Simulation summary

Compound, Symmetry, System, Functional, Remark, Result
Ag₂Sr, Imma, "r2SCAN-relaxed structure, a < b < c", LAK, -, ballistic conductance per unit area across the (001) plane 0.389 ×10¹⁵ S/m²; ballistic conductance per unit area across the (100) plane 0.424 ×10¹⁵ S/m²; ballistic conductance per unit area across the (010) plane 0.338 ×10¹⁵ S/m²; ballistic conductance per unit area across the (110) plane 0.432 ×10¹⁵ S/m²; ballistic conductance per unit area across the (101) plane 0.423 ×10¹⁵ S/m²; ballistic conductance per unit area across the (011) plane 0.369 ×10¹⁵ S/m²
first transition state in the aqueous cleavage of the Si-Si bond of SiH2-SiH2 in the ring SiH2(SiH2)5 (a cluster model of amorphous silicon) by water, -, "3 further explicit waters, in pure water, associative path; at this point: Si-O forms and 2 H transfers", B3LYP-D4/C-PCM, -, interatomic distance r(Si-Si) for the bond to the departing group 2.352 Å; magnitude of the imaginary wavenumber 414 cm⁻¹; Si···O distance for the bond being formed 1.900 Å; angle of the bond being formed to the leaving-group bond 91 °
reaction Ru(cod)(CO)3(g) + 8 (CH3)2NNH2(g) → Ru(s) + 8 CH3NCH2(g) + 8 HCN(g) + 3 CO(g) + 14 H2(g), -, "cod: 1,5-cyclooctadiene", ωB97M(2) with measured sublimation enthalpies, the same calculation in ωB97M-V missed its lab check, ΔHr at 298 K 12.54 eV
solid Mg(C2H12B2N)2(thf) (C2H12B2N has SMILES [BH3-][N+]([BH3-])(C)C), -, "molecular crystal, space group Cc, 2 formula units per primitive cell", rev-vdW-DF2, -, mass density 0.976 g/cm3; length of the crystallographic unique axis 16.711 Å
Rb₂SbBr₆, Fm-3m, r2SCAN lattice parameters and atomic positions, r2SCAN with spin–orbit coupling + Boltzmann transport with a constant mean free path, "the same calculation in r2SCAN missed its lab check; without dispersion, so weakly bound layers or chains may lie too far apart", apparent carrier concentration from the magnitude of the mean Hall coefficient at 295 K 1.05 ×10²² cm⁻³; μH/λ at 295 K (mean free path λ in nm) 0.912 cm² V⁻¹ s⁻¹
hydroxylated m-ZrO₂(-111) with 4.5 bridging OH/nm², -, "reaction [C4H11O3P]* + Ru(tmm)(CO)3 → [C4H11O3P]Ru(tmm)(CO)2* + CO (Ru(tmm)(CO)3 = tricarbonyl(trimethylenemethane)ruthenium) at a full inhibitor layer of butylphosphonic acid (bound by BuPO3H2 + OH* → PC4H10O3* + H2O; 4.5 per nm²), less one molecule per cell,, supercell area 1.33 nm², p_gas = 10 Pa", transition-state theory on optB88-vdW//r2SCAN+rVV10, "not checked against measurements; from a constrained structure, not a true saddle; the reference layer relaxed to a lower form; with estimated vibrations", Arrhenius activation energy referenced to the adsorbed state at 250 °C 2.29 eV; decadic logarithm of the rate coefficient in s⁻¹ for reaction out of the adsorbed state at 250 °C -8.8; log10 of the backward rate constant (s⁻¹) at 250 °C 6.8; log10 of the reaction probability at 250 °C -20.0
Sc-doped wurtzite GaN with Sc on 25% of cation sites, -, "ε = 0% (biaxial), (0001) film, Ga₃₆Sc₁₂N₄₈ SQS supercell, collective wurtzite-to-wurtzite inversion via the layered-hexagonal geometry", DFT (LDA), the same calculation in r2SCAN+rVV10 missed its lab check; real films switch at far lower fields, "theoretical intrinsic coercivity from the steepest slope of the polarization-reversal path, forward 29.5 MV/cm; Ec (intrinsic, max. path slope, backward) 29.7 MV/cm"
monolayer WS₂ on monolayer MoS₂ at 0° twist with AbA BcB stacking, -, "sites bottom → top, anions uppercase, strained to one lattice, vertical D-field applied and quoted as D/ε_0, + = up, ions fixed", r2SCAN+rVV10, not checked against measurements, out-of-plane electronic polarizability per unit area divided by ε_0 (slope of potential step vs. field) 10.20 Å
polar Pca2₁ HfO₂ containing Ni on 6.25% of cation sites together with compensating O-site vacancies on 3.12% of O sites, -, "cell and ions relaxed to zero stress, single Hf₃₀Ni₂O₆₂ SQS cell", r2SCAN+rVV10, -, ρ 10.153 g/cm3; effective frequency of the polar lattice vibrations 308 cm⁻¹
amorphous phase of In-Ga-Zn-O with 2:1:1 cation stoichiometry, -, "H atom (neighbours Zn at 1.62 Å (which has 3 O), Ga at 1.83 Å (4 O); nearest O at 2.45 and 2.65 Å) at interstitial H (charge -1; as H on metal; nearest metals Zn at 1.6 Å, Ga at 1.8 Å, In at 3.0 Å, In at 3.2 Å and Zn at 3.3 Å)", LAK on r2SCAN geometries, "such values missed their lab check, which had only other elements; a learned potential made the glass; usually not the lowest form at this charge", ²H C_Q 0.081 MHz; asymmetry parameter η of the electric field gradient tensor 0.03
Si₀.₅Ge₀.₅(100)-(2×1) with one F per dimer atom, -, "etch step F(g) → F (on the site's own Si), with the surface's Ge-Si (the named bond) parted (the first reaction of F• near the Si-Ge dimer bond of (*Ge)2(*GeF)SiF), bonded neighbors of one Si in the initial state: F (1.59 Å), Ge (2.38 Å), Ge (2.39 Å), Ge (2.46 Å), lateral cell area 1.22 nm²", rev-vdW-DF2//r2SCAN+rVV10, r2SCAN+rVV10 missed its lab check on barriers; a barrierless path may exist; a lower path may exist; another bond may react more easily; its electronic state is in doubt; one random arrangement of the alloy; semilocal DFT tends to lower or remove radicals' barriers; the etchant has already bound at the start; the saddle may be that of another motion, "forward activation energy, relative to the initial state (IS) 0.29 eV; saddle-point energy relative to the separated reactants -3.06 eV"
interstitial F at the Σ3 (111)[1-10] symmetric tilt grain boundary in CsCl-type NiAl, -, solute coverage of 3.52 nm⁻², DFT (r2SCAN), the solute changed the boundary's structure, smallest distance between an fluorine atom and any aluminum atom 1.86 Å; smallest distance between an fluorine atom and any nickel atom 2.08 Å; q_Bader(F solute) -1.01 e; solute-induced expansion normal to the boundary (relative to the clean boundary) 0.27 Å